Calculated properties

Formula	Method	Remark	Barrier for descending the step by a hop, from its upper edge [eV]	Barrier for descending the step by exchange, from its upper edge [eV]	Ehrlich-Schwoebel barrier by exchange (descent saddle less terrace saddle) [eV]
a single Hf adatom at a B step (with a triangular microfacet) of Pt(111)	RPBE	the same calculation in r2SCAN+rVV10 missed its lab check on barriers; a lower route may have been missed; the adatom is metastable, as it's lower once it enters or rearranges the surface; the program warned about an electronic state	0.728	0.060	0.274